Calculated properties

hydroxylated monoclinic HfO2(-111), with 2.3 terminal OH and 2.3 bridging OH per nm², reaction O-Zr(C5H5)(NMe2)2* + H2O → O-Zr(C5H5)(NMe2)(OH)* + HNMe2 (co-reactant's ligand exchange; following O-H* + ZrCp(NMe2)3 → O-Zr(C5H5)(NMe2)2* + HNMe2; the grafted Zr is bonded to two O of the surface), 1.31 nm² cell by ωB97M-V//r²SCAN+rVV10 (remark: not checked against measurements) -> pre-reaction adsorption energy, negative when bound -1.34 eV, energy of the separated products relative to the separated reactants -1.00 eV, product-complex energy relative to the separated reactants (products adsorbed, not yet desorbed) 0.00 eV
alpha-quartz SiO₂ (space group P3₂21), Ge_{Si}-Ga_{Si}, charge 0, spin 1/2, about C1 symmetry, nucleus: Si with 4 O at 1.59 to 1.62 Å, 3.52 Å from the atom with the most spin by hybrid DFT (HSE06) (remark: HSE06, which gave the structure, may spread the hole too far) -> Voronoi spin population of the atom 0.000 electrons
4H-SiC (space group P6₃mc), P_{Si}-Mg_{Si}, 4H polytype, charge +1, spin 1, on the quasi-cubic site of Si and the quasi-cubic site of Si, about C1 symmetry, nucleus: Mg with 4 C at 2.08 to 2.15 Å, part of the defect, 2.15 Å from the atom with the most spin by PBEsol on HSE06 geometries -> ²⁵Mg quadrupolar coupling constant CQ -9.75 MHz, Voronoi spin population of the atom 0.084 electrons
amorphous In-Ga-Zn oxide (In:Ga:Zn = 3:1:2), Ga atom (neighbours O at 1.85, 1.87 and 1.89 Å; nearest metal Zn at 2.89 Å; 1.78 Å from the defect) with the most spin in its sphere at an O vacancy with one H 3.6 Å away (charge 0; as H on metal; the missing O was bonded to 3 In and 1 Ga; the metals nearest to the vacant site are Zn at 1.7 Å, Ga at 1.8 Å, In at 2.5 Å, Zn at 2.9 Å and Zn at 3.5 Å) by LAK on r²SCAN geometries (remark: not checked against measurements; a learned potential made the glass; the isotropic part lacks core polarization; this form is never the stable one in HSE06) -> isotropic ⁶⁹Ga hyperfine interaction A_iso 1592 MHz, ⁶⁹Ga principal hyperfine coupling (smallest in magnitude) 1525 MHz, principal ⁶⁹Ga hyperfine coupling constant of intermediate magnitude 1527 MHz, largest-magnitude principal value of the ⁶⁹Ga hyperfine tensor 1726 MHz
amorphous indium-gallium oxide (3:1 In:Ga), O atom (bonded to 3 In and 1 Ga; 3.78 Å from the defect) at an O vacancy (charge 0; the missing O was bonded to 3 In and 1 Ga; nearest metals In at 1.8 Å, In at 2.0 Å, Ga at 2.1 Å, In at 2.7 Å and Ga at 3.7 Å) by DFT (r2SCAN) (remark: not checked against measurements; a learned potential made the glass; it may ionize in a larger cell; with the core hole its sign may differ) -> initial-state ΔBE(O 1s) vs. the O mean in the defect-free film 0.89 eV, initial-state chemical shift of the O 1s XPS binding energy from the same atom's defect-free value -0.07 eV
wurtzite AlN, Ti_{Al}-Be_{Al}, charge -1, spin 1/2, about Cs symmetry, nucleus: Ti with 5 N at 1.91 to 2.74 Å, part of the defect and with the most spin by PBEsol on HSE06 geometries (remark: not checked against measurements) -> ⁴⁷Ti QCC 27.5 MHz
(Y, Al) co-substituted perovskite BaTiO₃ (1 Y on Ba sites and 1 Al on Ti sites per 8 formula units), one quasi-random cell, stress-free, space group Cm, pseudocubic axes a ≤ b ≤ c, single domain at 0 K and fixed strain by r²SCAN+rVV10 with PBEsol's Born charges and ε∞ (remark: this method missed its lab check; the cell is polar, so this may be a frozen ferroelectric's response) -> lowest principal value of the static dielectric constant κ 38.6, median eigenvalue of the static permittivity tensor εs 125, static dielectric constant κ along the highest-permittivity principal axis 148
bare Ru(0001), band of the C-H stretch of CH3 bonded to Ru and Si (the lower in wavenumber of 2 such; 2 modes per cell) at the reacting site before the step SiMe3* → SiMe2* + Me* (earlier: SiMe3(NMe2) dissociates at its bond to NMe2), 1.0 nm² cell by rev-vdW-DF2 (remark: such values missed their lab check in r2SCAN+rVV10) -> harmonic freq. (intensity-weighted avg.) 2536 1/cm
a-InGaZnO₄, O atom (bonded to 1 In, 1 Ga and 2 Zn; 2.81 Å from the defect) at an O vacancy with one H 2.7 Å away (charge -1; as H on metal; the missing O was bonded to 1 In and 3 Zn; the metals nearest to the vacant site are In at 1.4 Å, Zn at 2.2 Å, Zn at 2.4 Å, Zn at 3.0 Å and In at 3.2 Å) by DFT (r2SCAN) (remark: such values missed their lab check; a learned potential made the glass; metals trap two of the electrons, and in HSE06 such forms are almost never as stable as charge +1; includes a lasting rearrangement of the glass) -> C_Q(¹⁷O) -3.19 MHz, asymmetry parameter η of the electric field gradient tensor 0.42
sapphire (Al₂O₃), Cuᵢ-Ca_{Al}, charge +1, spin 1/2, about C1 symmetry, nucleus: Ca with 6 O at 2.06 to 2.31 Å, part of the defect, 3.86 Å from the atom with the most spin by PBEsol on HSE06 geometries (remark: the isotropic part lacks core polarization) -> ⁴³Ca Fermi contact coupling -0.95 MHz, anisotropic ⁴³Ca hyperfine constant b (A∥ = a + 2b) -0.57 MHz
amorphous HfO₂ film on a monolayer of MoS₂, O atom (bonded to 4 Hf at 2.02 to 2.70 Å; 2.3 Å from the defect's centre; 4.7 Å into the amorphous HfO2 from the interface) at an O vacancy (charge 0; 5.1 Å into the amorphous HfO2 from the interface) in a stack by HSE06 ΔSCF on HSE06+D3(BJ) geometries (remark: atoms' shifts narrowly missed their lab check; one small model of the interface) -> ΔEB(O 1s) relative to the same atom in the defect-free system 0.04 eV
HCOOH* → CHOH* + O* on acac-precovered Mo(110) (2.3 acac/nm²), 1.75 nm² cell, acac: acetylacetonate by rev-vdW-DF2 (remark: this method missed its lab check on clean surfaces' barriers; the layer has a lower arrangement that the search missed; any barrier to entering the layer is left out) -> transition-state energy relative to the gas-phase reactant -1.07 eV
wurtzite Al0.67Sc0.33N with Ca on 4.17% of the cation sites and Hf on 4.17% of the cation sites, stress-free, one quasi-random Al28Sc16Hf2Ca2N48 cell, lowest unconstrained path found for polarization reversal in 48 formula units by DFT (LDA) (remark: not checked against measurements) -> activation barrier for ferroelectric switching 16.4 meV per formula unit
hexagonal GaN, Ir_{Ga} defect, charge +1, spin 1/2, about Cs symmetry, nucleus: Ga with 4 N at 1.93 to 1.94 Å, 3.26 Å from the atom with the most spin, mean of 2 alike by PBEsol on HSE06 geometries -> nuclear quadrupole coupling constant (NQCC) of gallium-69 9.01 MHz, Voronoi spin population of the atom 0.016 electrons
conversion of the ring species cyclo[C(O)CHCH₂CHCHCHCHCH]* to cyclo[C(O)CCH₂CHCHCHCHCH]* with release of H* onto Rh(100) by rev-vdW-DF2 -> dTS(C-H), breaking bond 1.63 Å, imaginary frequency of the transition state (magnitude, rigid slab) 792 1/cm, Bader charge on the adsorbate in the transition state (net) -0.69 e, change in forward activation energy on including zero-point energy -0.22 eV
cubic HfC (space group Fm3̄m), Sb_{Hf} defect by optB86b-vdW on r²SCAN geometries (remark: not checked against measurements) -> Sb impurity formation energy, referenced to bulk Sb and bulk Hf 6.85 eV
fluorinated m-ZrO₂(1̄11) with 18.0 F/nm², ligand transfer F* + Ga(CH3)3 → CH3* + GaF(CH3)2, which hands CH3 to a top Zr atom (originally bonded to 5 F and 3 O), lateral cell area of 1.33 nm² by rev-vdW-DF2//r²SCAN+rVV10 (remark: r2SCAN+rVV10 missed its lab check on barriers; a lower path may exist; a more strongly bound state lies off this path; the starting site has a lower form; the surface is metastable, as it has a lower form) -> overall barrier including desorption (largest rise from any state to a later one) 1.35 eV
gaseous MoSCl3, name: trichlorosulfidomolybdenum by binary-encounter-Bethe (BEB) theory on G0W0 levels//ωB97X-D3(BJ) (remark: not checked against measurements) -> σ_ion (total, electron impact, 10 eV) 0.104 Å², σ_ion (total, electron impact, 12 eV) 0.529 Å², σ_ion (total, electron impact, 15 eV) 3.07 Å², σ_ion (total, electron impact, 20 eV) 7.80 Å², σ_ion (total, electron impact, 30 eV) 13.7 Å², σ_ion (total, electron impact, 50 eV) 18.1 Å²